TASK on r2SCAN geometries predicts that cubic SrTiO₃ (Pm-3m) containing 1.0×10²¹ cm⁻³ substitutional Ce on Sr sites (6.25% site fraction) (periodic dopants in the neutral charge state, lattice vectors of the r2SCAN-relaxed undoped host, spin-orbit effects omitted) (remark: not checked against measurements; forms that distort the whole host were lower) has a computed mean energy of the majority-spin Ce f level in the gap (above the valence band edge) of 2.41 eV, a computed bottom of the majority-spin Ce f level in the gap (above the valence band edge) of 2.38 eV, a computed top of the majority-spin Ce f level in the gap (above the valence band edge) of 2.41 eV, a filling of the majority-spin Ce f level in the gap of 100 % and a share on Ce of the majority-spin Ce f level in the gap of 94 %.